| compound | case | method | remark | segregation energy from the Rh lattice interior, most stable bulk site as reference (negative = stable segregation) [eV] |
|---|---|---|---|---|
| molybdenum grain-boundary diffusion along the CSL Σ5 (310)[001] symmetric tilt boundary in face-centred cubic rhodium | - | DFT (PBEsol) | the same calculation in r2SCAN missed its lab check | -0.20 |
| N diffusion along the coincidence interface of Rh(111) with N-terminated wurtzite AlN(000-1) | 4:3 surface unit cells, twist angle 30°, in-plane strain in AlN of -0.1% and -0.1% | DFT (PBEsol) | the same calculation in r2SCAN missed its lab check; an idealized interface | -0.30 |
| interfacial diffusion of Ta along the Ti-terminated Rh(111)–TiN(111) coincidence boundary | 16:13 surface unit cells, twist angle 13.9°, in-plane strain in TiN of -0.4% and -0.4% | DFT (PBEsol) | the same calculation in r2SCAN missed its lab check; an idealized interface; metastable, as the host can rebuild around the defect | 0.12 |